DFT results

(101)-oriented Tl$_3$B$_3$S$_{10}$ surface (P$\bar{1}$, triclinic), terminated by Tl over 2 Tl by DFT-r2SCAN -> surface energy σ 0.10 J/m^2
orthorhombic SiSe2 (Ibam), P on Si's site, in the growth that favours it most by r2SCAN+rVV10 with HSE06 band edges -> formation energy in the +1 charge state with the Fermi level at the valence band maximum -0.38 eV, formation energy in the 0 charge state with the Fermi level at the valence band maximum 0.90 eV, formation energy in the -1 charge state with the Fermi level at the valence band maximum 2.50 eV
(11$\bar{1}$)-oriented ordered ZnSiAs$_{0.5}$P$_{1.5}$ surface (C2, monoclinic), terminated by ZnP over SiP, from the bulk band edges by DFT-HSE06 -> electron affinity χ 3.83 eV
(001)-oriented ScMnFe surface (Imma, orthorhombic), terminated by a half-occupied layer of Mn over Sc by DFT-r2SCAN -> out-of-plane displacement of outer manganese atoms (positive away from the slab centre) 0.01 Å
Sr$_2$Co$_3$ (P$\bar{3}$m1, trigonal) by r2SCAN+rVV10 -> magnetization M 0.00 μB per atom
(010)-oriented MnFeV$_4$O$_{12}$ surface (C2, monoclinic), terminated by 2 O over FeV$_2$, from the bulk band edges by DFT-HSE06 -> electron affinity χ 5.34 eV
(221)-oriented LaNiB$_3$O$_7$ surface (Cmme, orthorhombic), terminated by 2 O over B, from the bulk band edges by DFT-HSE06 -> electron affinity χ 2.14 eV
(11$\bar{2}$0)-oriented Ca$_4$Ag$_3$Sn surface (R$\bar{3}$m, rhombohedral), terminated by Ca$_4$Ag$_3$Sn over Ca$_4$Ag$_3$Sn by DFT-r2SCAN -> out-of-plane displacement of outer silver atoms (positive away from the slab centre) -0.30 Å, out-of-plane displacement of outer calcium atoms (positive away from the slab centre) 0.09 Å, out-of-plane displacement of outer tin atoms (positive away from the slab centre) 0.03 Å
ordered ZnTe$_{0.5}$Se$_{0.5}$ (P3m1, trigonal), Se$_{\mathrm{Zn}}$ defect, Wyckoff position 1b at (1/3, 2/3, 0.47) by r2SCAN+rVV10 with HSE06 band edges (remark: further charges may be stable) -> emission bandwidth at 300 K for hole capture by a center of charge -2 0.22 eV
(110)-oriented Hf$_3$SiO$_8$ surface (P$\bar{4}$3m, cubic), terminated by HfSiO$_4$ over 2 O, from the bulk band edges by DFT-HSE06 -> electron affinity χ 1.81 eV
ordered InAs$_{0.75}$P$_{0.25}$ (P$\bar{4}$3m, cubic), Vac$_{\mathrm{P}}$ defect by r2SCAN+rVV10 with HSE06 band edges (remark: further charges may be stable) -> ε(+/-) − E$_v$ 0.64 eV, E$_c$ − ε(+/-) 0.01 eV
Ge0.933Pt0.067Te (R3m), random alloy by r2SCAN+rVV10 -> formation enthalpy -0.03 eV atom⁻¹